Calculated properties

Formula & Space group & Case & Method & Remark & Result \\
\hline
bismoclite (BiOCl) & - & Pb-for-Bi substitution (Pb_Bi) & r2SCAN+rVV10 with HSE06 band edges & - & unpaired electron count at charge +1 0.00; unpaired electron count at charge 0 1; unpaired electron count at charge -1 0.00 \\
orthorhombic NaMgH3 & Pnma & neutral vacant Mg site (Vac_Mg), magnesium-rich environment & r²SCAN & - & defect formation enthalpy ΔHf 2.84 eV \\
orthorhombic Ba3CaO4 & Amm2 & (100) surface, outermost layer BaCaO2, subsurface Ba2O2, from the bulk band edges & HSE06 & - & ionization potential 4.13 eV \\
trigonal Mg2Ga2SeS4 & P-3m1 & (0001) surface, outermost layer S, subsurface Ga & r2SCAN+rVV10 & - & shift of the outer S atoms toward the vacuum, relative to the slab midplane 0.01 angstrom \\
InGa2Te3 & C2/m & Ga vacancy, site 4i at 0.24 0 0.29 & r2SCAN+rVV10 with HSE06 band edges & further charges may be stable & (−/0) acceptor level above the valence band 0.05 eV; (−/0) acceptor level below the conduction band 1.56 eV; (2−/−) double acceptor level above the valence band 1.42 eV; (2−/−) double acceptor level below the conduction band 0.19 eV; (3−/2−) triple acceptor level above the valence band 1.45 eV; (3−/2−) triple acceptor level below the conduction band 0.17 eV \\
tetragonal HfNi2Si2 & I4/mmm & (101) surface, outermost layer a half-occupied layer of Hf, subsurface Ni & r²SCAN & - & surface energy per unit area 2.33 J/m2 \\
orthorhombic BaP4Te2 & Pnma & As-for-P substitution (As_P), growth environment most conducive to this defect, lattice site 4c (0.38, 0.25, 0.12) & r2SCAN+rVV10 with HSE06 band edges & further charges may be stable & E_form (EF at midgap) 0.08 eV \\
rhombohedral Y6SeO12 & R-3 & vacant O site (Vac_O), Wyckoff site 18f, x = 0.04, y = 0.18, z = 0.89, chemical potentials fixed by the decomposition phases & r2SCAN with HSE06 band edges & further charges may be stable & E_f(q = +2, EF = E_VBM) -1.63 eV; E_f(q = +1, EF = E_VBM) 0.15 eV; E_f(q = 0, EF = E_VBM) 1.93 eV \\
LiMg4Os2H13 & P63/mmc & (10-11) surface, ending in MgH over MgH3 & r²SCAN & - & shift of the outer H atoms toward the vacuum, relative to the slab midplane 0.36 angstrom; shift of the outer Mg atoms toward the vacuum, relative to the slab midplane -0.37 angstrom \\
orthorhombic V6ZnAl5 & Immm & (011) surface, outermost layer a half-occupied layer of Zn, subsurface V & r²SCAN & - & on-site magnetic moment μ of the outermost V atoms 2.34 μB \\
cubic Ba6ZrS8 & Fm-3m & (210) surface, outermost layer Ba2S2 (out of Ba4S2), subsurface S, from the bulk band edges & HSE06 & - & E_vac − E_CBM 2.15 eV \\
triclinic C9H9ClCuN5 & P-1 & (011) surface, outermost layer H, subsurface H and CH & r2SCAN+rVV10 & - & isotropic surface stress f (tensile positive) 0.1 N/m \\